Calculated properties

## Ag1 B3 Hf1 Mg1 [R-3m, no. 166]
r2SCAN meta-GGA results
phonon-limited resistivity at 300 K: 11.3 μΩ cm

## AlB2-type zirconium diboride
r2SCAN meta-GGA results
phonon-limited resistivity at 300 K: 5.2 μΩ cm
measured: resistivity = 9.2 μΩ cm (AlB2 type, 293 K)

## B6 Nb2 Sc1 [P6/mmm, no. 191]
r2SCAN meta-GGA results
phonon-limited resistivity at 300 K: 7.9 μΩ cm

## Al1 Ge5 Pa2 [P4/mmm, no. 123]
GGA-PBEsol results
phonon-limited resistivity at 300 K: 10.3 μΩ cm

## Ga6 Ni1 Sr1 [P4/mmm, no. 123]
r2SCAN meta-GGA results
phonon-limited resistivity at 300 K: 14.6 μΩ cm

## Bi1 Na1 Te4 Y4 [R-3m, no. 166]
r2SCAN meta-GGA results
phonon-limited resistivity at 300 K: 60.1 μΩ cm

## BaIr2As2 [I4/mmm]
r2SCAN meta-GGA results
phonon-limited resistivity at 300 K: 47.7 μΩ cm

## C1 Mo1 N1 Nb1 [Pmm2, no. 25]
r2SCAN meta-GGA results
phonon-limited resistivity at 300 K: 18.5 μΩ cm

## Au1 Pd2 Zn1 [P4/mmm, no. 123]
r2SCAN meta-GGA results
phonon-limited resistivity at 300 K: 3.5 μΩ cm

## Al2 B7 Be1 Ho2 [Amm2, no. 38]
r2SCAN meta-GGA results
phonon-limited resistivity at 300 K: 11.5 μΩ cm

## SrCu9Zn4 [I4/mcm]
r2SCAN meta-GGA results
phonon-limited resistivity at 300 K: 10.8 μΩ cm

## Cr1 N4 V3 [P-6m2, no. 187]
r2SCAN meta-GGA results
phonon-limited resistivity at 300 K: 13.3 μΩ cm

## Ag1 Li1 Sb1 [F-43m, no. 216]
r2SCAN meta-GGA results
phonon-limited resistivity at 300 K: 12.9 μΩ cm

## ZrN [P63/mmc]
r2SCAN meta-GGA results
phonon-limited resistivity at 300 K: 29.4 μΩ cm
measured: ZrN (fcc, Fm-3m): resistivity = 21 μΩ cm

## Ga2 Mo1 Zn1 [I4/mmm, no. 139]
r2SCAN meta-GGA results
phonon-limited resistivity at 300 K: 13.4 μΩ cm

## Nb2 Sn1 Ta1 [Ama2, no. 40]
r2SCAN meta-GGA results
phonon-limited resistivity at 300 K: 165.3 μΩ cm